{"formula": "scandium oxysulfide (Sc2O2S)", "sg": "Immm, No. 71", "xc": "DFT (PBEsol)", "effective mass of electrons [mₑ]": 0.66}
{"formula": "Sr2Ca2P2S", "sg": "I4/mmm, No. 139", "xc": "GLLB-SC", "remark": "doubtful", "effective mass of electrons [mₑ]": 0.42}
{"formula": "PTaO4", "sg": "Amm2", "xc": "r2SCAN+D3(BJ)-ATM", "effective mass of electrons [mₑ]": 1.35}
{"formula": "CsKPb2O3", "sg": "C2, No. 5", "xc": "HSE06 hybrid DFT", "effective mass of electrons [mₑ]": 0.57}